Computed values

Crystal & Symmetry & Method & Calculated bandgap [eV] \\
\hline
FeNiIr2 & I-4m2 & hybrid DFT (HSE06) & 0.00 \\
tetragonal Ni2PdPt3 & P4/mmm & hybrid DFT (HSE06) & 0.00 \\
triclinic Ba2BiIrO6 & P-1 & hybrid DFT (HSE06) & 1.23 \\
monoclinic Tl2MgV3F12 & C2/m & r2SCAN+U & 0.00 \\